{"formula": "TaFe₄Pd", "sg": "F4̄3m, No. 216", "xc": "r²SCAN", "shear modulus [GPa]": 98.4, "Young's modulus [GPa]": 253, "Poisson ratio": 0.29, "density [g/cm³]": 10.8, "hydrostatic bulk modulus [GPa]": 198, "universal anisotropy index": 0.30}
{"formula": "BaAu₂", "sg": "P6/mmm, No. 191", "xc": "r²SCAN", "shear modulus [GPa]": 18.2, "Young's modulus [GPa]": 48.9, "Poisson ratio": 0.34, "density [g/cm³]": 10.4, "hydrostatic bulk modulus [GPa]": 46.6, "universal anisotropy index": 0.55}
{"formula": "Sr₂CuInO₃S", "sg": "P4/nmm, No. 129", "xc": "r²SCAN", "shear modulus [GPa]": 39.0, "Young's modulus [GPa]": 103, "Poisson ratio": 0.32, "density [g/cm³]": 5.55, "hydrostatic bulk modulus [GPa]": 91.3, "universal anisotropy index": 0.46}
{"formula": "Ga₂VBr₈", "sg": "C2/m, No. 12", "xc": "r2SCAN+U+rVV10", "shear modulus [GPa]": 6.1, "Young's modulus [GPa]": 15.7, "Poisson ratio": 0.28, "density [g/cm³]": 4.15, "hydrostatic bulk modulus [GPa]": 10.6, "universal anisotropy index": 3.8}
{"formula": "Sc4Ni3Zn", "sg": "P4/mmm", "xc": "r²SCAN", "shear modulus [GPa]": 44.8, "Young's modulus [GPa]": 118, "Poisson ratio": 0.32, "density [g/cm³]": 5.38, "hydrostatic bulk modulus [GPa]": 107, "universal anisotropy index": 0.07}
{"formula": "Ni2In-type MnNiGe", "xc": "r²SCAN", "shear modulus [GPa]": 66.7, "Young's modulus [GPa]": 172, "Poisson ratio": 0.29, "density [g/cm³]": 7.89, "hydrostatic bulk modulus [GPa]": 134, "universal anisotropy index": 0.16}
{"formula": "Hf₂TaB₆", "sg": "P6/mmm, No. 191", "xc": "r²SCAN", "shear modulus [GPa]": 236, "Young's modulus [GPa]": 550, "Poisson ratio": 0.17, "density [g/cm³]": 11.6, "hydrostatic bulk modulus [GPa]": 274, "universal anisotropy index": 0.21}
{"formula": "Nb2Sb2S7", "sg": "Imm2", "xc": "r2SCAN+rVV10", "shear modulus [GPa]": 21.4, "Young's modulus [GPa]": 49.9, "Poisson ratio": 0.17, "density [g/cm³]": 3.89, "hydrostatic bulk modulus [GPa]": 14.0, "universal anisotropy index": 4.6}
{"formula": "C14H24AuKN2O6S2", "sg": "P-1", "xc": "r2SCAN+rVV10", "shear modulus [GPa]": 4.9, "Young's modulus [GPa]": 13.0, "Poisson ratio": 0.32, "density [g/cm³]": 2.01, "hydrostatic bulk modulus [GPa]": 12.0, "universal anisotropy index": 1.1}
{"formula": "Nb₃Rh₂Ir₃", "sg": "Pmmm, No. 47", "xc": "r²SCAN", "shear modulus [GPa]": 128, "Young's modulus [GPa]": 333, "Poisson ratio": 0.30, "density [g/cm³]": 14.4, "hydrostatic bulk modulus [GPa]": 278, "universal anisotropy index": 0.27}
{"formula": "SrYAgF₆", "sg": "P3̄1c, No. 163", "xc": "r²SCAN", "shear modulus [GPa]": 14.2, "Young's modulus [GPa]": 39.2, "Poisson ratio": 0.38, "density [g/cm³]": 4.17, "hydrostatic bulk modulus [GPa]": 48.8, "universal anisotropy index": 2.4}
{"formula": "Ca₂Zn₂GeSi", "sg": "P6̄m2, No. 187", "xc": "r²SCAN", "shear modulus [GPa]": 47.2, "Young's modulus [GPa]": 111, "Poisson ratio": 0.18, "density [g/cm³]": 4.04, "hydrostatic bulk modulus [GPa]": 53.9, "universal anisotropy index": 0.74}